AuAlS2 [No. 13], uniaxial strain ε = +2.25% along [001] by HSE06 => wavenumber of the lowest-lying optical phonon at the Brillouin zone centre (negative if imaginary) 45.75 1/cm
Mg6GeO8 [No. 225], at 3 GPa by r2SCAN => wavenumber of the lowest-lying optical phonon at the Brillouin zone centre (negative if imaginary) 219.3 1/cm, mean κ_lat (T = 300 K) 18.66 W/m-K, mean phonon thermal conductivity κph at room temperature, excluding phonon-isotope scattering 19.32 W/m-K
Mn2FeCoNi8 [No. 69] by r2SCAN+rVV10 (remark: not the ground state; doubtful: it includes the strain energy of another functional's geometry) => enthalpy of formation -0.09 eV per atom
SnTaNbO6 [No. 8] by Hartree-Fock (remark: doubtful: it relaxed to a cell whose proportions differ from the given one's by over 8%; without LO-TO splitting) => highest optical phonon frequency at Γ 1055 1/cm